Computed values

With PBEsol, we obtain for Pt substituting for Co in CoCuSi2 [Pmc21] (25% Pt) a N(E) within ~0.4 eV of EF of 0.324 states/eV per atom.